Calculated properties

Task: estimate the PBEsol result for randomly placed Sn atoms on Al sites in NiAl (Pm-3m) (11.8 per 100 lattice sites, or 24% of the Al sites).
Answer: calculated density 7.08 g/cc and (V − V_perfect)/V_perfect at equal number of lattice sites (uncertainty ≥ 0.5 pp) 7.8 %

Task: estimate the PBEsol result for random substitution of silicon by gallium in orthorhombic titanium disilicide (#70) (11.9 per 100 lattice sites, or 18% of the Si sites).
Answer: calculated density 4.63 g/cc and (V − V_perfect)/V_perfect at equal number of lattice sites (uncertainty ≥ 0.5 pp) 3.2 %

Task: estimate the rev-vdW-DF2 result for solid Lu(diglyme)(hfac)3 (molecular crystal, space group Pna21, 4 formula units per primitive cell, hypothetical packing copied from the Tb analogue).
Answer: density ρ 2.043 g/cc, smallest unit cell dimension 11.069 Å, second largest of the lattice parameters a, b and c 12.327 Å and maximum lattice parameter, max(a, b, c) 22.172 Å

Q: What does rev-vdW-DF2 give for solid C6H12BNO3 (SMILES C1C[N+]23CCO[B-]2(O1)OCC3) (molecular crystal, space group Pca21, 4 formula units per primitive cell)?
A: The density ρ is 1.493 g/cc, the smallest unit cell dimension is 6.511 Å, the second largest of the lattice parameters a, b and c is 9.570 Å, the maximum lattice parameter, max(a, b, c) is 11.205 Å and the lowest optical phonon frequency ω_opt(Γ) is 37 cm⁻¹.

Q: What does rev-vdW-DF2 give for solid La(ptac)3(bipy) (molecular crystal, space group P-1, 2 formula units per primitive cell, hypothetical packing copied from the Ce analogue)?
A: The density ρ is 1.552 g/cc.

Q: What does r²SCAN+rVV10 give for t-phase HfO₂ (P42/nmc) with 6.25% Li (cation-site basis) and 4.69% compensating O vacancies (O-site basis) (stress-free, one quasi-random Hf30Li2O61 cell) (remark: the tetragonal cell is distorted, and is tetragonal only on average)?
A: The theoretical density is 10.010 g/cc and the effective frequency of the polar phonons is 224 cm⁻¹.

Task: estimate the PBEsol result for random substitution of iridium by gallium in cubic iridium (#225) (12.0 per 100 lattice sites).
Answer: calculated density 20.9 g/cc and (V − V_perfect)/V_perfect at equal number of lattice sites (uncertainty ≥ 0.5 pp) 0.1 %

Task: estimate the rev-vdW-DF2 result for solid Fe(C10H14O2)(CO)3 (C10H14O2 has SMILES CC(=O)OC1=CCC(C)(C)C=C1) (molecular crystal, space group P21/c, 4 formula units per primitive cell).
Answer: density ρ 1.540 g/cc and lattice parameter (unique axis) 13.979 Å

Q: What does PBEsol give for random substitution of copper by gallium in cubic copper (#225) (2.9 per 100 lattice sites)?
A: The calculated density is 9.29 g/cc and the (V − V_perfect)/V_perfect at equal number of lattice sites (uncertainty ≥ 0.5 pp) is 1.1 %.

Q: What does r²SCAN+rVV10 give for (Al, W) co-doped monoclinic HfO₂ (P21/c) with 12.5% Al and 6.25% W on the cation sites (stress-free, one quasi-random Hf26Al4W2O64 cell)?
A: The theoretical density is 9.495 g/cc and the effective frequency of the polar phonons is 328 cm⁻¹.

Task: estimate the PBEsol result for randomly placed F atoms on Si sites in NiSi (Pnma) (6.2 per 100 lattice sites, or 12% of the Si sites) (remark: many defects may have changed form on relaxing; a cell changed shape, which a film might not allow).
Answer: calculated density 6.02 g/cc and (V − V_perfect)/V_perfect at equal number of lattice sites (uncertainty ≥ 0.5 pp) -0.2 %

Task: estimate the rev-vdW-DF2 result for solid Hf(C5Me5)2H2 (molecular crystal, space group P21212, 8 formula units per primitive cell, hypothetical packing copied from the Zr analogue).
Answer: density ρ 1.626 g/cc, smallest unit cell dimension 15.238 Å, second largest of the lattice parameters a, b and c 15.524 Å and maximum lattice parameter, max(a, b, c) 15.571 Å

Q: What does PBEsol give for a random distribution of interstitial carbon in cubic cobalt disilicide (#225) (5.8 per 100 lattice sites, begun on the site that a DFT search chose) (remark: the interstitials may not be on their most stable site)?
A: The calculated density is 4.96 g/cc and the (V − V_perfect)/V_perfect at equal number of lattice sites (uncertainty ≥ 0.5 pp) is 4.5 %.

Q: What does rev-vdW-DF2 give for solid Fe(C17H29)(C7H19Si2) (C17H29 has SMILES CC(C)(C)c1cc(C(C)(C)C)[c-](C(C)(C)C)c1, C7H19Si2 has SMILES C[Si](C)(C)[CH-][Si](C)(C)C) (molecular crystal, space group P21/c, 4 formula units per primitive cell)?
A: The density ρ is 1.127 g/cc and the lattice parameter (unique axis) is 14.642 Å.

Q: What does PBEsol give for random substitution of rhodium by tungsten in cubic rhodium (#225) (12.0 per 100 lattice sites)?
A: The calculated density is 13.7 g/cc and the (V − V_perfect)/V_perfect at equal number of lattice sites (uncertainty ≥ 0.5 pp) is 1.7 %.

Q: What does rev-vdW-DF2 give for solid Fe(C10H14N)2 (C10H14N has SMILES c1cc[c-](CN2CCCC2)c1) (molecular crystal, space group Pbcn, 4 formula units per primitive cell)?
A: The density ρ is 1.393 g/cc, the smallest unit cell dimension is 7.834 Å, the second largest of the lattice parameters a, b and c is 12.094 Å and the maximum lattice parameter, max(a, b, c) is 17.729 Å.

Q: What does PBEsol give for random substitution of molybdenum by titanium in cubic molybdenum (#229) (25.0 per 100 lattice sites)?
A: The calculated density is 9.14 g/cc and the (V − V_perfect)/V_perfect at equal number of lattice sites (uncertainty ≥ 0.5 pp) is 0.2 %.

Q: What does r²SCAN+rVV10 give for monoclinic (P21/c) Hf0.5Zr0.5O2 with N on 3.12% of the anion sites and F on 3.12% of the anion sites (stress-free, one quasi-random Hf16Zr16O60N2F2 cell)?
A: The theoretical density is 7.957 g/cc and the effective frequency of the polar phonons is 351 cm⁻¹.

Task: estimate the rev-vdW-DF2 result for solid Gd(C9H15O2)3(phen) (C9H15O2 has SMILES CC(C)C(=O)C=C([O-])C(C)C) (molecular crystal, space group P21/c, 4 formula units per primitive cell, hypothetical packing copied from the Dy analogue).
Answer: density ρ 1.393 g/cc and lattice parameter (unique axis) 24.040 Å

Q: What does r²SCAN+rVV10 give for (Y, V) co-doped monoclinic HfO₂ (P21/c) with 9.38% Y and 9.38% V on the cation sites (stress-free, one quasi-random Hf26Y3V3O64 cell)?
A: The theoretical density is 9.137 g/cc and the effective frequency of the polar phonons is 313 cm⁻¹.

Task: estimate the PBEsol result for atomic site-swapping disorder in cubic OsAl (#221) (long-range order parameter 0.00, where 1 is ordered and 0 random, begun with parallel moments) (remark: the lattice partly rebuilt itself on relaxing; a cell changed shape, which a film might not allow; relaxed without spin).
Answer: calculated density 12.7 g/cc and (V − V_perfect)/V_perfect at equal number of lattice sites (uncertainty ≥ 0.5 pp) 5.6 %

Q: What does r²SCAN+rVV10 give for Mg/W co-doped tetragonal Hf₀.₅Zr₀.₅O₂ (P42/nmc) with 6.25% Mg and 6.25% W on the cation sites (stress-free, one quasi-random Hf14Zr14Mg2W2O64 cell) (remark: the tetragonal cell is distorted, and is tetragonal only on average)?
A: The theoretical density is 8.072 g/cc and the effective frequency of the polar phonons is 215 cm⁻¹.

Q: What does rev-vdW-DF2 give for solid C15H39N4SbSi3 (SMILES C[Si](C)(C)[N]1CCN2CC[N]([Si](C)(C)C)[Sb]1[N]([Si](C)(C)C)CC2) (molecular crystal, space group R-3, 2 formula units per primitive cell)?
A: The density ρ is 1.404 g/cc, the lattice constant a is 16.061 Å, the lattice constant c is 15.295 Å and the lowest optical phonon frequency ω_opt(Γ) is 37 cm⁻¹.

Task: estimate the PBEsol result for random substitution of tungsten by molybdenum in hexagonal tungsten carbide (#187) (2.9 per 100 lattice sites, or 6% of the W sites).
Answer: calculated density 15.4 g/cc and (V − V_perfect)/V_perfect at equal number of lattice sites (uncertainty ≥ 0.5 pp) -0.1 %

Q: What does rev-vdW-DF2 give for solid Fe(C14H14O) (C14H14O has SMILES CC(CC([O-])=C1C=CC=C1)c1cc[cH-]c1) (molecular crystal, space group P212121, 4 formula units per primitive cell)?
A: The density ρ is 1.605 g/cc, the smallest unit cell dimension is 5.696 Å, the second largest of the lattice parameters a, b and c is 13.532 Å, the maximum lattice parameter, max(a, b, c) is 13.648 Å and the lowest optical phonon frequency ω_opt(Γ) is 19 cm⁻¹.